beta-trisilicon tetranitride (space group No. 176), Fe_i center, total magnetization (μB): 3 for q = -1, 2 for q = -2, metastable minimum for q = -1
functional: r2SCAN
remark: a lower electronic state was found; such energies were too low in their lab check
vertical optical transition energy for electron ionization at q = -2: 2.76 eV
vertical photoluminescence energy for hole capture at charge -2: 2.23 eV

monoclinic zirconium(IV) oxide, Rh_Zr center, total magnetization (μB): 1 for q = -4, 0 for q = -5, metastable minimum for q = -4
functional: HISS
remark: one charge is never the lowest (negative U); it has rearranged away from the named sites; a lower electronic state was found; such values missed their lab check
vertical optical transition energy for electron ionization at q = -5: 1.92 eV

monoclinic hafnium(IV) oxide, Si_Hf center, total magnetic moment 1 μB for q = +1 and 0 μB for q = 0
functional: HSE06
remark: the host also self-traps holes; such energies were too low in their lab check
vertical optical ionization energy, hole to the valence band, initial charge state +1: 2.36 eV

beta-Ga2O3 (space group C2/m), interstitial C, net spin 0 μB at charge 0 and 1 μB at charge -1, in a metastable form at charge 0
functional: HSE06
remark: a lower electronic state was found; such energies were too low in their lab check
vertical optical transition energy for electron ionization at q = -1: 2.31 eV

α-gallium mononitride, V_N–In_Ga pair, total magnetic moment 0 μB for q = +1 and 1 μB for q = 0
functional: HSE06
remark: such energies were too low in their lab check
vertical optical transition energy for electron ionization at q = 0: 0.85 eV
vertical photoluminescence energy for hole capture at charge 0: 2.36 eV